At the r2SCAN molecular dynamics level, the recoil ejection of HfCl2 from the surface of hydroxylated monoclinic HfO2(-111), with 2.3 terminal OH and 2.3 bridging OH per nm², then modified (OH replaced by Cl: 3.1 per nm²) (kick along the outward normal to the group HfCl2 as a whole with ligands that it shared with its neighbours, which has 5 Hf-O and 3 Cl-Hf bonds to the surface and whose Hf lies 1.83 Å below the highest atom, 1.31 nm² cell at 0 K, one trajectory after a recoil of 18.42 eV, the departing fragment being the kicked atoms with any ligands that hung on them, less any that have broken away) shows a retarding force on the leaving fragment at 14.8 fs of 6.70 eV/Å, a retarding force on the leaving fragment at 29.8 fs of 6.94 eV/Å, a retarding force on the leaving fragment at 46.3 fs of 5.25 eV/Å, a retarding force on the leaving fragment at 65.8 fs of 4.32 eV/Å, a retarding force on the leaving fragment at 88.3 fs of 4.53 eV/Å and a retarding force on the leaving fragment at 116.8 fs of 3.90 eV/Å.